First-principles data

Calculations on Na_Zn–Li_Zn in ZnO (-1 charge state, S = 1/2, symmetry close to C1) with HSE06 hybrid DFT yield an integrated spin density summed over all Li sites of 0.00 electrons, an integrated spin density summed over all Na sites of 0.01 electrons, an integrated spin density summed over all O sites of 0.98 electrons and an integrated spin density summed over all Zn sites of 0.01 electrons.